otherwise H-covered Ge(110), reaction H2Se(g) → SeH* + H* (dissociative adsorption) at two bonded surface atoms (bare Ge and bare Ge), 1.36 nm² cell | r2SCAN+rVV10 | transition-state interatomic distance of the Se–Ge bond made in the reaction 2.57 Å | transition-state interatomic distance of the H–Ge bond made in the reaction 2.01 Å | d(Se–H) at the TS (bond cleaved) 1.68 Å | lower bound on the imaginary vibrational wavenumber of the transition state 460 1/cm